Computed values

When Sc4BiSb3 (Pm-3m) is calculated with GGA-PBEsol, the ΔEf is -0.91 eV/atom.

When ZrTaC2 (P4/mmm) is calculated with GGA-PBE, the ΔEf is -0.83 eV/atom.